Calculated properties

Task: estimate the HISS result for N on Si's site with added H near the interface of SiO2 on Si(001) (model 2) (8.3 Å into the Si from interface 1) (remark: one site in one model; one charge is only metastable; the passivant doesn't stay bonded at the defect; the same calculation in HSE06 missed its lab check).
Answer: defect level (+1/0) above E<sub>V</sub> of silicon -0.26 eV